First-principles data

crystal, system, functional, remark, result
otherwise H-covered Si(001)-2×1, "reaction Br* + H* → HBr(g) (recombinative desorption) at neighbouring atoms of two dimers in one row (Si-Br and Si-H), 2.36 nm² cell", rev-vdW-DF2//r²SCAN+rVV10, not checked against measurements, "reaction energy to the separated products 3.17 eV; reaction energy, final state = products on the surface before desorption 2.77 eV; energy required to desorb the gaseous product 0.40 eV"
pristine Ru(0001), "reaction Hf(NEtMe)4 → Hf(NEtMe)3* + NEtMe* (Hf(NEtMe)4 = tetrakis(ethylmethylamido)hafnium) at a full inhibitor layer of bis(dimethylamino)dimethylsilane (bound by SiMe2(NMe2)2 → SiC6H17N2* + ½ H2; 1.9 per nm²), 1.57 nm² cell", rev-vdW-DF2//r²SCAN+rVV10, "not checked against measurements; a product has no bond to the surface, and might desorb; other bonds change too; the inhibitors move aside, over an unknown barrier", energy of the adsorbed products relative to the separated reactants 1.41 eV
elementary step Ir(CH₂CHCH₂)₃* + O* → Ir(CH₂CHCH₂)₂(CH₂CHCH)* + OH* on Ir(111), -, RPBE//rev-vdW-DF2, this method puts whole depositions too far uphill, "reaction energy relative to isolated adsorbed species, without coadsorbate interactions -1.31 eV"
reaction MoH2Cp2* + O* → MoH2(cyclo[CCHCHCHCH])(Cp)* + OH* on Mo(111), -, r²SCAN+rVV10//rev-vdW-DF2, this method puts whole depositions too far uphill, "reaction energy relative to isolated adsorbed species, without coadsorbate interactions -1.36 eV"